- Hf2Ni3AuAl2 (space group P3m1): r²SCAN mean Bader charge (Hf) 1.72 e, mean Bader charge (Ni) -1.56 e, mean Bader charge (Au) -2.05 e, mean Bader charge (Al) 1.65 e